SiC (space group Cm, no. 8) / DFT (r2SCAN) / mean distance from the C site to its 4 nearest neighbours 1.836 Å